Formula & Symmetry & System & Theory & Remark & γ$_{surf}$ [J/m²] \\
\hline
Hf$_2$NbCN$_2$ & I4mm, No. 107 & (100)-oriented surface, film 9.5 angstroms in thickness & HSEsol & doubtful: it includes the strain energy of another functional's geometry & 3.23 \\